Simulation summary

| crystal | system | method | remark | log10(kf/s⁻¹) at 200 °C | log10(kf/s⁻¹) at 300 °C | log10(kf/s⁻¹) at 400 °C |
|---|---|---|---|---|---|---|
| Rh(CH2CHCH2)3* dissociation into Rh(CH2CHCH2)2* and CH2CHCH2* on Rh(211) with 7.9 preadsorbed NH per nm² | slab area 1.78 × 10⁻¹⁴ cm² per cell | harmonic transition-state theory on RPBE//rev-vdW-DF2 | an adsorbed state may be short-lived; may be too fast, as any rise to the separated fragments isn't counted; the reactant is unbound in this method, so this means little | 11.1 | 11.4 | 11.7 |